N_O point defect close to the interface of amorphous HfO₂ on amorphous In₃GaZn₂O₈, 6.4 Å into the a-In₃GaZn₂O₈ from interface 1 by HSE06 hybrid DFT (remark: one site in one model; the glass itself may hold the carrier; includes a wider rearrangement of the stack; this method missed its lab check) → transition level above valence band of amorphous In3GaZn2O8 (+2/0) 1.94 eV, transition level above valence band of amorphous In3GaZn2O8 (+2/-1) 1.87 eV
hydroxylated α-cristobalite SiO₂(101) with 4.9 single silanols per nm², reaction O-AlMe(OiPr)* + H2O → O-Al(OH)(OiPr)* + CH4 (co-reactant's ligand exchange; following O-H* + AlMe2(OiPr) → O-AlMe(OiPr)* + CH4; the grafted Al is bonded to one O and one OH of the surface), 1.63 nm² slab cell by transition-state theory on r2SCAN+rVV10 (remark: this method missed its lab check on barriers; a lower path may exist) → log10 of the rate of crossing the barrier in s⁻¹ (from the gas at 1 Torr, per free site, 200 °C) -0.9, log10 of the rate of crossing the barrier in s⁻¹ (from the gas at 1 Torr, per free site, 300 °C) -0.4, log10 of the rate of crossing the barrier in s⁻¹ (from the gas at 1 Torr, per free site, 400 °C) 0.0, log10 of the rate constant of crossing the barrier in s⁻¹ (from the adsorbed state, 100 °C) -2.2, log10 of the rate constant of crossing the barrier in s⁻¹ (from the adsorbed state, 200 °C) 1.1, log10 of the rate constant of crossing the barrier in s⁻¹ (from the adsorbed state, 300 °C) 3.2
a-InGaZnO (In:Ga:Zn = 3:1:2), In atom (bonded to 5 O at 2.10 to 2.28 Å), sample 5, generated by quenching, no defect introduced by r2SCAN meta-GGA (remark: such values missed their lab check, which had only other elements; a learned potential made the glass) → quadrupole coupling C_Q of ¹¹⁵In -129 MHz, field-gradient asymmetry η 0.43
a (111) superlattice of perovskite SrTiO3 and SrHfO3, 2 and 2 cation planes in turn, stress-free by HSE06 on r2SCAN+rVV10 geometries (remark: not checked against measurements) → energy relative to 0.5 perovskite SrTiO3 + 0.5 perovskite SrHfO3 82.5 meV per formula unit
reaction in which HCl cleaves the Ti–N bond of Ti(OH)₃-NHTi(OH)₃, a model fragment of an oxidised titanium nitride surface, in an aqueous medium, 3 additional explicit water molecules, 1 M preassociated etchant, incoming ligand binds to the metal first by ωB97M-V/SMD//B3LYP-D4 (remark: this method missed its lab check; includes the metal's uptake of water; the metal may hold too few waters; forms with a further bridge, which can be much lower, were left out) → Gibbs energy of the reactant complex relative to the separated reactants (25 °C) -44.6 kJ/mol, Gibbs energy of the intermediate relative to the separated reactants (with the bond whole and a new group other than water on the metal, 25 °C) -45.4 kJ/mol, Gibbs energy of the second transition state relative to the separated reactants (Ti-N breaks, 25 °C) -28.7 kJ/mol, Gibbs energy of the product complex relative to the separated reactants (25 °C) -100.4 kJ/mol
amorphous Si₃N₄ film surface with NH₂ and NH site densities of 4.3 and 4.3 nm⁻², respectively, reaction [CH3O3S]* + Mo(CO)6 → [CH3O3S]Mo(CO)5* + CO at a full inhibitor layer of methanesulfonic acid (bound by MeSO3H + NH2* → CH3SO3* + NH3; 3.4 per nm²), less one molecule per cell,, 1.16 nm² supercell, gas pressure 10 Pa by transition-state theory on optB88-vdW//r2SCAN+rVV10 (remark: not checked against measurements; its edge-sharing tetrahedra may be unusually reactive; one patch of a glass that a learned potential made; the slab has a lower form; with estimated vibrations) → Arrhenius activation energy of the reaction from the adsorbed state (250 °C) 1.62 eV, log10 of the rate constant of the reaction from the adsorbed state in s⁻¹ (250 °C) -2.8, log10 of the reverse rate constant in s⁻¹ (250 °C) 10.7, log10 of the reaction probability per collision (250 °C) -12.0
CoSi (space group P2₁3), freestanding (100) thin film (t = 0.88 nm), 16 atomic planes, top and bottom both Co/Si-terminated, each 0.87 Å from the next Co/Si layer inward as cut, 300 K, transport along the in-plane <100> axis of lower conductance, from projections on atom-centered spheres by r2SCAN meta-GGA (remark: magnetic here, unlike the bulk, perhaps spuriously; functionals differ widely on its moments) → share of the ballistic conductance (layer 13 from the top, Co) 14.3 %, share of the ballistic conductance (layer 14 from the top, Si) 2.5 %, share of the ballistic conductance (layer 15 from the top, Si) 1.2 %, share of the ballistic conductance (layer 16 from the top, Co) 9.9 %
dissociation of SnF₂Br₂⁻ into SnF₂Br and Br⁻ in the gas phase by ωB97M-V//ωB97X-D3(BJ) (remark: not checked against measurements) → dissociation energy at 0 K 2.35 eV
the Rh vacancy on fcc Rh(210), in a larger cell of 180 sites, ideal cut by RPBE (remark: the same calculation in r2SCAN missed its lab check on pure metals' adatoms; this ideal face wouldn't be stable in equilibrium) → migration barrier (along [001]) 1.01 eV, migration barrier (across [001]) 1.01 eV
a-InGaZnO (In:Ga:Zn = 5:1:3), O atom (bonded to 1 In, 1 Ga and 1 Zn; 3.04 Å from the defect) at interstitial H (charge +1; as a hydroxyl; nearest metals In at 2.5 Å, In at 2.6 Å, In at 2.7 Å, In at 2.7 Å and In at 3.0 Å) by HSE06 on r2SCAN geometries (remark: such values missed their lab check; a learned potential made the glass; the sign means little, as η is near 1) → quadrupole coupling C_Q of ¹⁷O 3.59 MHz
Hf(NMe2)4 adsorbed on fluorinated monoclinic HfO2(-111), with 18.3 F per nm², not dissociated, surface concentration 0.76E14 cm-2 by r2SCAN+rVV10 (remark: not checked against measurements; the surface is metastable, as it has a lower form; a bond of the surface opens) → adsorption energy (negative if bound) -2.54 eV
the aqueous half-reaction [SnCl2(OH)4]²⁻ + 2 H⁺ + 2 e⁻ ⇌ [SnCl2(OH)2]²⁻ + 2 H2O by r2SCAN-D4/SMD//B3LYP-D4 with no outer waters (remark: the same calculation in ωB97M-V/SMD missed its lab check; the method's mean absolute error on like measurements is 0.26 V) → standard reduction potential vs SHE 0.07 V
Nb(110) with a terrace F coverage of 0.8 nm⁻², etch step *NbF3 + *F → NbF4(g) (the Nb is an adatom, and takes F from the terrace), lateral cell area of 1.23 nm² by r2SCAN+rVV10 (remark: not checked against measurements; a higher saddle may lie on the way) → activation barrier 0.63 eV, reverse barrier (from the adsorbed products) 0.04 eV
Si(100)-(2×1), with one NH2 and one H on each dimer, and every NH2 on the same side of the row, reaction N-H* + BCl3 → N-BCl2* + HCl (first ligand exchange), 1.18 nm² cell by transition-state theory on HSE06-D3(BJ)//r2SCAN+rVV10 with a CCSD(T) cluster correction (remark: r2SCAN+rVV10 missed its lab check on barriers; the products lie above the transition state) → log10 of the rate constant of crossing the barrier in s⁻¹ (from the adsorbed state, 100 °C) 7.4, log10 of the rate constant of crossing the barrier in s⁻¹ (from the adsorbed state, 200 °C) 8.4, log10 of the rate constant of crossing the barrier in s⁻¹ (from the adsorbed state, 300 °C) 9.1, log10 of the rate constant of crossing the barrier in s⁻¹ (from the adsorbed state, 400 °C) 9.6
bulk InP (F-43m) in which 3.12% of the indium sites are occupied by silicon (impurity density 6.1×10²⁰ cm⁻³), ordered doping with neutral centers, lattice parameters constrained to undoped r2SCAN+rVV10 values, excluding spin-orbit coupling by HSE06 on r2SCAN geometries (remark: not checked against measurements) → Fermi level above the conduction band edge (undoped host with as many electrons in rigid bands) 0.979 eV, density of states at the Fermi level (undoped host with as many electrons in rigid bands) 3.7e+21 per eV per cm³
indium–hafnium neutral-atom pair in isolation, most stable electronic state found, E = 0 for the dissociated atoms by scalar-relativistic Hartree-Fock (remark: not checked against measurements; lacks spin-orbit coupling, which matters here) → interaction energy (1.8 Å apart) 12.68 eV, interaction energy (2 Å apart) 5.966 eV, interaction energy (2.2 Å apart) 2.514 eV, interaction energy (2.4 Å apart) 0.797 eV, interaction energy (2.6 Å apart) -0.090 eV
amorphous In-Sc oxide (In:Sc = 5:1) by HSE06 hybrid DFT (remark: a learned potential made the glass; not checked against measurements) → share of the lowest empty state on In 42 %, share of the lowest empty state on Sc 2 %, share of the lowest empty state on O 55 %
WN (space group Pm3̄m), interstitial Ti atom by r2SCAN meta-GGA (remark: not checked against measurements) → solution energy (against bulk Ti) -2.60 eV
a free-standing (110) film of 8 cation layers cut from polar orthorhombic (Pca21) ZrO2, polar axis c, with 1 × (O added as a peroxide) on each face per 37 Å² cell by r2SCAN+rVV10 (remark: not checked against measurements; rough) → energy of a triplet state above the singlet 3.5 eV
TiSi₂ (space group Fddd), (1 3 1)-oriented surface, outer planes as cut: TiSi2/TiSi2/TiSi2/TiSi2 at depths of 0.0/0.6/2.3/2.9 Å, axes: 4.8 × 8.3 × 8.5 Å by r2SCAN+rVV10//rev-vdW-DF2 (remark: not checked against measurements) → work function 4.24 eV; vs measured: TiSi2 (Fddd): work function 3.95 eV
amorphous Si2N2O with 1.7 NH2, 3.4 OH and 3.4 NH per nm², tricarbonyl(trimethylenemethane)ruthenium adsorbed on a full inhibitor layer of (dimethylamino)trimethylsilane (bound by SiMe3(NMe2) + H* → SiC3H9* + C2H7N; 2.5 per nm²), 1.18 nm² cell, gas at 10 Pa by transition-state theory on HSE06-D3(BJ)//r2SCAN+rVV10 (remark: not checked against measurements; one patch of a glass that a learned potential made; the slab has a lower form; with estimated vibrations) → log10 of the equilibrium fractional coverage by the intact molecule, ignoring reactions (250 °C) -10.0
Cu₂O(100) with 5.6 bridging OH/nm² (model of native copper oxide), tricarbonyl(1,3-cyclohexadiene)ruthenium adsorbed, 1.43 nm² supercell, gas pressure 10 Pa by transition-state theory on r2SCAN+rVV10 (remark: not checked against measurements) → log10 of the equilibrium fractional coverage by the intact molecule, ignoring reactions (250 °C) -7.0
a-InGaZnO (In:Ga:Zn = 4:1:1), In atom (bonded to 6 O; to 5 O without the defect; 3.80 Å from the defect) at interstitial H (charge +1; as a hydroxyl; nearest metals Zn at 2.4 Å, In at 2.5 Å, In at 2.6 Å, In at 2.7 Å and In at 2.7 Å) by HSE06 on r2SCAN geometries (remark: such values missed their lab check, which had only other elements; a learned potential made the glass) → quadrupole coupling C_Q of ¹¹⁵In 292 MHz
gaseous Fe(CO)4(NH3), name: amminetetracarbonyliron by ωB97X-D3(BJ) → largest C-Fe-N angle 180 degrees